First-principles data

With PET-OMat-S (machine-learned potential), we obtain for HfZrSn₂O₈ (P422) (remark: without LO-TO splitting) a maximum zone-center phonon frequency (no LO-TO splitting) of 704 cm^-1.